- Si₄O₅N₂-on-silicon system with (001) substrate orientation, N atom (bonded to 3 Si at 1.72 to 1.77 Å; 3.3 Å from the defect's centre; 4.0 Å into the amorphous Si4O5N2 from the interface) at an N dangling bond (backed by two Si) with S in place of the N (charge 0; 4.0 Å into the amorphous Si4O5N2 from the interface) in a stack: HSE (remark: one small model of the interface) ground-state intrinsic atomic orbital charge q_IAO of N -1.13 e
- a-SiO₂ on a-InGaZnO₄ (model 2), added N atom (bonded to 2 O at 1.23 to 1.24 Å and 1 In at 2.32 Å; 2.8 Å into the amorphous InGaZnO4 from the interface) at an O vacancy with added N (charge +5; 2.8 Å into the amorphous InGaZnO4 from the interface) in a stack: HSE (remark: one small model of the interface; includes a wider rearrangement of the stack; an unsure alignment; atoms move off their sites; the defect has rebonded away from its first site) ground-state intrinsic atomic orbital charge q_IAO of N 0.35 e
- nitrided SiO₂ on the (0001) and (000-1) faces of 4H-SiC, N atom (bonded to 3 Si at 1.71 to 1.89 Å; 2.4 Å from the defect's centre; 1.1 Å into the amorphous SiO2 from the interface at the Si face (0001) of 4H-SiC) at interstitial H (charge -1; 2.1 Å into the amorphous SiO2 from the interface at the Si face (0001) of 4H-SiC) in a stack: HSE (remark: one small model of the interface) ground-state intrinsic atomic orbital charge q_IAO of N -1.14 e
- amorphous HfO2 on amorphous In3GaZn2O8, added N atom (bonded to 2 O at 1.33 to 1.34 Å with an angle of 108°; 1.1 Å into the amorphous In3GaZn2O8 from the interface) at N on O's site with added H (charge +5; spin moment 1 μB; 1.8 Å into the amorphous In3GaZn2O8 from the interface) in a stack: HSE (remark: one small model of the interface; includes a wider rearrangement of the stack; atoms move off their sites) ground-state intrinsic atomic orbital charge q_IAO of N 0.10 e
- SiO₂/Si₃N₄, N atom (bonded to 2 Si at 1.69 to 1.73 Å with an angle of 118°; 0.0 Å from the defect's centre; 4.5 Å into the amorphous Si3N4 from the interface) at an N dangling bond (backed by two Si) (charge +1; spin moment 2 μB; 4.5 Å into the amorphous Si3N4 from the interface) in a stack: HSE (remark: one small model of the interface; its carriers may lie in a trap of the stack's own; this charge may be bound only by the small cell) ground-state intrinsic atomic orbital charge q_IAO of N -0.79 e
- Si₃N₄-on-silicon system with (001) substrate orientation, N atom (bonded to 3 Si at 1.75 to 1.78 Å; 2.4 Å from the defect's centre; 1.7 Å into the amorphous Si3N4 from the interface) at an N vacancy (charge +1; 1.6 Å into the amorphous Si3N4 from the interface) in a stack: HSE (remark: one small model of the interface) ground-state intrinsic atomic orbital charge q_IAO of N -1.08 e
- a-HfO₂/a-In₂O₃ stack, added N atom (bonded to 2 In at 2.08 to 2.11 Å and 2 Hf at 2.12 to 2.20 Å; 0.3 Å into the amorphous In2O3 from the interface) at an O vacancy with 2 N in place of 2 O beside it (charge +2; 0.6 Å into the amorphous In2O3 from the interface) in a stack: HSE (remark: one small model of the interface; includes a wider rearrangement of the stack) ground-state intrinsic atomic orbital charge q_IAO of N -0.94 e
- a-HfO₂/a-InGa₃Zn₂O₈ stack, added N atom (bonded to 1 N at 1.25 Å and 2 Ga at 1.88 to 1.92 Å; 1.1 Å into the amorphous InGa3Zn2O8 from the interface) at an O vacancy with 2 N in place of 2 O beside it (charge +6; 0.5 Å into the amorphous InGa3Zn2O8 from the interface) in a stack: HSE (remark: one small model of the interface; includes a wider rearrangement of the stack; an unsure alignment; atoms move off their sites; the defect has rebonded away from its first site) ground-state intrinsic atomic orbital charge q_IAO of N -0.44 e